Mn4IrPt3Sn4 [P-43m] was studied in PET-OMat-S (machine-learned potential), where its S-wave velocity of the polycrystalline material equals 1.523 km/s and its elastic Debye temperature θ_D equals 189.6 K.